Simulation summary

According to r2SCAN meta-GGA, Na substituting for Si in Zr2Si in I4/mcm (1 in 8) has a unit-cell edge length a of 6.643 Å, a c lattice constant of 5.387 Å, an avg. dopant–NN distance (10 neighbors) of 2.900 Å and a relative change in mean atomic volume of 2.098 %.
At the r2SCAN meta-GGA level, BeGePAs in Cc shows a unit-cell edge length a of 7.484 Å, a lattice parameter b of 7.492 Å and a c lattice constant of 6.487 Å.
According to r2SCAN meta-GGA, GaCr4 in I4/m, no. 87 has a unit-cell edge length a of 6.392 Å, a c lattice constant of 2.887 Å, a density ρ of 7.820 g/cm³, an avg. NN distance rNN of 2.449 Å and a mean separation ⟨d⟩ between gallium and its 14 closest neighbors of 2.666 Å.
At the r2SCAN meta-GGA level, La4Sb3Bi in I4/mmm, no. 139 shows a unit-cell edge length a of 6.585 Å, a c lattice constant of 13.17 Å, a density ρ of 6.572 g/cm³, an avg. NN distance rNN of 3.282 Å and a mean separation ⟨d⟩ between lanthanum and its 6 closest neighbors of 3.292 Å.
At the HSE06 hybrid DFT level, a substitutional Br impurity at the S site (site 1 of 4) in InYGeS4 in P21, no. 4 (1 out of 16) shows a unit-cell edge length a of 6.593 Å, a lattice parameter b of 6.772 Å, a c lattice constant of 8.746 Å, an average nearest-neighbor distance at the doped site of 2.878 Å and a relative change in mean atomic volume of 2.911 %.
At the DFT (PBEsol) level, a substitutional La impurity at the Sr site in Sn3ZnAg4Sr2 in C222, no. 21 (1 out of 6) shows a unit-cell edge length a of 6.455 Å, a lattice parameter b of 6.467 Å, a c lattice constant of 11.29 Å, an avg. dopant–NN distance (16 neighbors) of 3.546 Å and a relative change in mean atomic volume of -0.760 %.
At the r2SCAN meta-GGA level, a substitutional Li impurity at the Zn site (next to 1 S and 3 Se) in Zn3Cd2SSe4 in C2, no. 5 (1 out of 9) shows a unit-cell edge length a of 12.92 Å, a lattice parameter b of 5.777 Å, a c lattice constant of 9.120 Å, an avg. dopant–NN distance (4 neighbors) of 2.481 Å and a relative change in mean atomic volume of -0.009 %.
According to r2SCAN meta-GGA, a substitutional Cu impurity at the Pb site (next to 5 S and 1 Se) in SnPb7S6Se2 in P-1, no. 2 (1 out of 14) has a unit-cell edge length a of 4.244 Å, a lattice parameter b of 7.373 Å, a c lattice constant of 14.48 Å and a relative change in mean atomic volume of -1.254 %.